compound; symmetry; functional; electronic density of states at the Fermi level N(E_F) [per eV per atom]
Ca2GaGeAs; No. 11; r²SCAN+rVV10; 0.022
Ba5Ag5Zn2; No. 12; r2SCAN meta-GGA; 0.71
ZrRhPdZn; I-4m2; r2SCAN meta-GGA; 0.32
Mn2GaB2; No. 65; r2SCAN meta-GGA; 0.29
ScCoCuGa; F-43m; r2SCAN meta-GGA; 0.42
Ti2RhAu; No. 123; r2SCAN meta-GGA; 0.75
Sr2MgIr4Sn3; No. 115; r2SCAN meta-GGA; 0.38
CaNiCuGe2; No. 119; r2SCAN meta-GGA; 0.49
CaTa3S6; No. 193; r2SCAN meta-GGA; 0.34
Y3ScCu2; No. 26; r2SCAN meta-GGA; 0.71
PtV2Te6; No. 12; r²SCAN+rVV10; 0.25
Sc3PtZn; Cmcm; r2SCAN meta-GGA; 0.64